Q: What does HSE give for hexagonal PdNiAs (P-62m)?
A: The E_form is -0.45 eV/atom.

Q: What does GGA-PBEsol give for hexagonal ScAl3B8 (P6/mmm)?
A: The E_form is -0.27 eV/atom.

Task: estimate the r²SCAN result for KMgTeI (P3m1).
Answer: E_form -1.36 eV/atom

Q: What does BEEF-vdW give for orthorhombic Y2PtAl (Amm2)?
A: The E_form is -0.82 eV/atom.

Q: What does r2SCAN+D3(BJ) give for rhombohedral Cu2Ga2S3Se (R3m)?
A: The E_form is -0.39 eV/atom.

Task: estimate the DFT-LDA result for triclinic Na2InAsIBr5 (P1) (remark: doubtful: it includes the strain energy of another functional's geometry).
Answer: E_form -1.10 eV/atom

Q: What does MS-PBEl give for monoclinic Pb2Sn4Te3Se3 (C2/m) (remark: doubtful: it includes the strain energy of another functional's geometry)?
A: The E_form is -0.33 eV/atom.

Q: What does r²SCAN give for half-Heusler NbIrGe?
A: The E_form is -0.73 eV/atom.

Q: What does PET-OMat-S (machine-learned potential) give for tetragonal Ag3InSb2 (I4/mmm)?
A: The E_form is 0.12 eV/atom.

Q: What does r2SCAN+D3(BJ) give for monoclinic Y2Ge2O7 (C2/m)?
A: The E_form is -2.87 eV/atom.

Task: estimate the SCAN result for tetragonal ScPtCu (I4mm) (remark: doubtful: it includes the strain energy of another functional's geometry).
Answer: E_form -0.88 eV/atom

Task: estimate the r2SCAN+rVV10 result for rhombohedral ZrTi3Te8 (R-3m) (remark: doubtful: it includes the strain energy of another functional's geometry).
Answer: E_form -0.87 eV/atom

Q: What does SCAN+rVV10 give for Cs3Li3Bi2 (R-3m)?
A: The E_form is -0.52 eV/atom.

Task: estimate the r²SCAN result for monoclinic CaBiF5 (C2/c).
Answer: E_form -3.24 eV/atom

Q: What does WC give for AlPbP (P3m1) (remark: doubtful: it includes the strain energy of another functional's geometry)?
A: The E_form is -0.17 eV/atom.

Task: estimate the r2SCAN+D3(BJ)-ATM result for cubic Zr6AgIn (Pm-3).
Answer: E_form -0.17 eV/atom

Task: estimate the r²SCAN result for tetragonal SrGe2 (I41/amd).
Answer: E_form -0.54 eV/atom

Q: What does mBEEF give for TaO2F (Imma)?
A: The E_form is -3.21 eV/atom.

Q: What does r²SCAN give for hexagonal CsLiS (P63/mmc)?
A: The E_form is -1.33 eV/atom.

Task: estimate the SOGGA result for tetragonal CdZrZn2 (P4/mmm).
Answer: E_form -0.16 eV/atom

Task: estimate the vdW-DF2 result for orthorhombic Mg5CdTeS2Se3 (Pmm2).
Answer: E_form -1.16 eV/atom

Q: What does GGA-PBEsol give for rhombohedral Al2Se3 (R-3c)?
A: The E_form is -0.81 eV/atom.
Experimentally, Al2Se3 (phase not stated) has a formation enthalpy of -542.7 kJ/mol (298 K).

Task: estimate the r2SCAN+SOC result for trigonal SrZnCu2As2 (P-3m1).
Answer: E_form -0.49 eV/atom

Task: estimate the r2SCAN+D4 result for orthorhombic RbBeCl3 (Cmc21).
Answer: E_form -1.99 eV/atom